Calculated properties

Calculations on the (100) face of CdPbS2 (Pmn21, No. 31) (5.8 Å thick film) with DFT (LDA) (remark: doubtful: it includes the strain energy of another functional's geometry) yield a surface energy of 0.8 J m-2.
With DFT-PBE, we obtain for ordered TiNiSi0.75Ge0.25 (Pm, No. 6) an average nearest-neighbor distance around Ge (CN = 9) of 2.530 Å and an average nearest-neighbor distance around Si (CN = 9) of 2.491 Å.